Computed values

crystal & symmetry & method & shear modulus G [GPa] & E-modulus [GPa] & Poisson coefficient & theoretical density [g/cc] & K [GPa] & universal anisotropy index A^U \\
\hline
SeF & P1 & r²SCAN+rVV10 & 8.5 & 21.0 & 0.24 & 4.13 & 12.1 & 2.8 \\
Zn$_7$Ga$_3$ & C2/m & r2SCAN meta-GGA & 24.4 & 65.8 & 0.35 & 7.05 & 63.8 & 6.9 \\
CrAlSi & Fdd2 & r2SCAN meta-GGA & 115 & 281 & 0.22 & 4.66 & 165 & 0.33 \\
Li3Zn2SbO6 & C2/m & r2SCAN meta-GGA & 60.7 & 155 & 0.28 & 5.32 & 112 & 2.0 \\
La3P2Se & Immm & r²SCAN+rVV10 & 46.3 & 116 & 0.25 & 5.56 & 78.3 & 1.1 \\
Y$_2$RhGe$_2$ & C2/m & r2SCAN meta-GGA & 56.5 & 143 & 0.27 & 6.86 & 101 & 0.12 \\
lithium hexahydroxoplatinate(IV) & P-3 & r²SCAN+rVV10 & 32.7 & 81.0 & 0.24 & 4.74 & 51.2 & 0.18 \\
RhPd$_2$Cu & P4/mmm & r2SCAN meta-GGA & 79.8 & 211 & 0.32 & 11.3 & 194 & 0.85 \\